According to SG4, Mg3Nb6O11 (P-3m1) (+0.75% biaxial strain in the (10-10) plane) (remark: doubtful: the gap is so narrow that the bands may be crossed or inverted) has a calculated band gap of 0.13 eV.